DFT results

TlHg2Cl5 (P21/m), (10-2) face; r2SCAN+rVV10; surface energy γ: 0.23 J m-2
Rh4AgIn5 (P3m1); r2SCAN meta-GGA; heat of formation: -0.35 eV atom⁻¹
CuAsSe2 (Pnma); MPB, on r2SCAN+rVV10 with the gap of HSE06; minimum pitch between two waveguides at 1550 nm: 706 nm
CdI2-type titanium(II) chloride; HSE06+D3; volume: 21.5 Å^3/atom
Li2LuCu2Te4 (R-3m); r2SCAN+D4; modulus of elasticity in shear: 17 GPa; modulus of elasticity in tension: 44 GPa
Ba3Sn2O5S2 (P4/mmm); r2SCAN+rVV10; electron DOS mass: 0.24 m0; hole density-of-states effective mass: 2.98 m0; smallest vertical gap to the next band up among states near the conduction band edge: 0.68 eV; m*e along the lightest axis: 0.19 m0; electron effective mass in the heaviest direction: 0.29 m0; energy separation between the CBM and the opposite-spin conduction band edge: 0.00 eV
Ga2GeAs2 (R3m); r2SCAN+rVV10; volume: 22.6 Å^3/atom
LiAuGa2Te4 (I-42m), temperature: 600, bands: hse06, carriers: electrons, doping: 19; AMSET without the carriers' screening of phonons (r2SCAN's bands fitted to HSE06's, with spin-orbit coupling); POP share of the total electron scattering rate at 600 K (pure crystal): 87 %; intrinsic electron–polar-phonon scattering rate at 600 K: 55.1 per ps; n-type electrical conductivity from AMSET at a carrier density of 10¹⁹ cm⁻³ and T = 600 K: 166 S/cm; n-type Seebeck coefficient S (10¹⁹ cm⁻³, 600 K, AMSET): -278 uV/K